Simulation summary

monoclinic (P21/c) HfO2 where La occupies 6.25% of the cation sites and F occupies 3.12% of the anion sites, zero external stress, random alloy modelled by one Hf30La2O62F2 SQS; r2SCAN+rVV10; effective coordination number of fluorine 2.7; mean F bond length 2.211 angstrom